DFT results

formula, symmetry, method, remark, enthalpy of mixing ΔH_mix with respect to pure Fm3̄m silver and Fm3̄m iron [meV/atom]
FeAg3, Pm-3m, DFT-LDA, not the ground state; doubtful: it includes the strain energy of another functional's geometry, 444.3